First-principles data

In2AuPt (P-3m1) / rSCAN / mean density of states in a window of roughly ±0.2 eV centred on EF: 0.370 states/eV per atom / average Fermi velocity: 9.968 10⁵ m/s
hexagonal TiB2, (10-10) plane strained biaxially by +2.4%, remaining dimensions unchanged / DFT (r2SCAN) / mean density of states in a window of roughly ±0.2 eV centred on EF: 0.139 states/eV per atom / strain energy Es: 19.49 meV/atom / direction-averaged in-plane stress σip (positive for tension): 14.47 GPa
AuNi2CuN (P4/mmm) / DFT-PBEsol / mean density of states in a window of roughly ±0.2 eV centred on EF: 0.519 states/eV per atom / Voigt–Reuss–Hill shear modulus: 75.67 GPa / VRH-averaged elastic modulus E: 203.8 GPa / c11: 372.4 GPa / c12: 174.7 GPa / c13: 149.1 GPa
ZrWSi2 (Imm2) / DFT-PBEsol / mean density of states in a window of roughly ±0.2 eV centred on EF: 0.380 states/eV per atom / average Fermi velocity: 5.260 10⁵ m/s / orientationally averaged unscreened plasma frequency: 4.483 eV / direction-averaged ρλ: 14.77 10⁻¹⁶ Ω m²
ScY4 (I4/m) / hybrid DFT (HSE06) / mean density of states in a window of roughly ±0.2 eV centred on EF: 1.463 states/eV per atom
InPb (P4/mmm), on the lattice of InSn / WC / mean density of states in a window of roughly ±0.2 eV centred on EF: 0.464 states/eV per atom / average Fermi velocity: 11.46 10⁵ m/s
MgPtCuIn (F-43m) / DFT-PBEsol / mean density of states in a window of roughly ±0.2 eV centred on EF: 0.293 states/eV per atom / average Fermi velocity: 11.30 10⁵ m/s / Voigt–Reuss–Hill shear modulus: 29.63 GPa / VRH-averaged elastic modulus E: 82.28 GPa / c11: 131.4 GPa / c12: 118.9 GPa
NbV2RuN4 (P3m1) / DFT (r2SCAN) / mean density of states in a window of roughly ±0.2 eV centred on EF: 0.552 states/eV per atom
Ga2InMn2 (Cmmm) / BEEF-vdW (remark: not the ground state) / mean density of states in a window of roughly ±0.2 eV centred on EF: 0.483 states/eV per atom / spin polarisation of the electronic states near the Fermi level: -16.84 % / highest spin moment of any atom: 3.454 μ_B
A15 RhNb3, ε_biax = -0.75% in the (001) plane / hybrid DFT (HSE06) / mean density of states in a window of roughly ±0.2 eV centred on EF: 0.392 states/eV per atom / strain energy Es: 2.933 meV/atom / direction-averaged in-plane stress σip (positive for tension): -3.771 GPa
Ti2HfC2N (P3m1) / TPSS / mean density of states in a window of roughly ±0.2 eV centred on EF: 0.216 states/eV per atom
NiPtMoV (Pmmm) / WC / mean density of states in a window of roughly ±0.2 eV centred on EF: 0.917 states/eV per atom / average Fermi velocity: 3.194 10⁵ m/s
Cu4PtRh (P4/mmm) / optB86b-vdW / mean density of states in a window of roughly ±0.2 eV centred on EF: 0.772 states/eV per atom
GaAlLu6N2 (Fm-3m), with the lattice vectors of Sc6AlGaN2 / rVV10+SOC / mean density of states in a window of roughly ±0.2 eV centred on EF: 0.311 states/eV per atom
InZnMg (F-43m) / DFT (r2SCAN) / mean density of states in a window of roughly ±0.2 eV centred on EF: 0.323 states/eV per atom / average Fermi velocity: 11.12 10⁵ m/s / orientationally averaged unscreened plasma frequency: 7.266 eV / direction-averaged ρλ: 11.27 10⁻¹⁶ Ω m²
IrY3Mg3Si2 (P-62m) / GAM / mean density of states in a window of roughly ±0.2 eV centred on EF: 0.521 states/eV per atom
InCu2Zr (Fm-3m), under an applied pressure of 8 GPa / DFT (LDA) / mean density of states in a window of roughly ±0.2 eV centred on EF: 0.302 states/eV per atom / average Fermi velocity: 7.295 10⁵ m/s
Sn2Cu2Sr (C2/m) / BLYP / mean density of states in a window of roughly ±0.2 eV centred on EF: 0.462 states/eV per atom
TiSc4Mg3 (P4/mmm) / rVV10 / mean density of states in a window of roughly ±0.2 eV centred on EF: 1.174 states/eV per atom
MnVCaP2 (I-4m2) / DFT (r2SCAN) (remark: doubtful: it relaxed to a cell whose proportions differ from the given one's by over 8%) / mean density of states in a window of roughly ±0.2 eV centred on EF: 0.364 states/eV per atom / spin polarisation of the electronic states near the Fermi level: -69.13 % / highest spin moment of any atom: 3.480 μ_B
Rh2Ni (I4/mmm) / DFT-PBEsol / mean density of states in a window of roughly ±0.2 eV centred on EF: 1.727 states/eV per atom / average Fermi velocity: 3.388 10⁵ m/s / Voigt–Reuss–Hill shear modulus: 137.1 GPa / VRH-averaged elastic modulus E: 352.0 GPa / c11: 460.3 GPa / c12: 155.1 GPa
LiZr5 (P4/mmm) / hybrid DFT (HSE06) / mean density of states in a window of roughly ±0.2 eV centred on EF: 0.909 states/eV per atom / Voigt–Reuss–Hill shear modulus: 33.91 GPa / VRH-averaged elastic modulus E: 85.21 GPa / c11: 134.3 GPa / c12: 30.88 GPa / c13: 44.87 GPa
SnAu7 (Fm-3m) / HSE12s / mean density of states in a window of roughly ±0.2 eV centred on EF: 0.264 states/eV per atom
YSc2Ba (P4/mmm) / DFT (LDA) / mean density of states in a window of roughly ±0.2 eV centred on EF: 2.333 states/eV per atom / average Fermi velocity: 1.610 10⁵ m/s